* c-silicon, selenium–gold complex (SeSi–AuSi), q = 0, S = 1/2, approximate Cs symmetry: DD-PBE0 on HSE06 geometries (remark: sensitive to the k-mesh) spin population summed over all Au atoms 0.19 electrons, spin population summed over all Se atoms 0.01 electrons, spin population summed over all Si atoms 0.80 electrons
* β-gallium(III) oxide (C2/m), gold substitutional on gallium (AuGa), q = -1, S = 1/2, 6-fold coordinated Ga site with a mean O–Ga distance of 2.00 Å, approximate C1 symmetry: DD-PBE0 on HSE06 geometries spin population summed over all Au atoms 0.59 electrons, spin population summed over all Ga atoms 0.01 electrons, spin population summed over all O atoms 0.40 electrons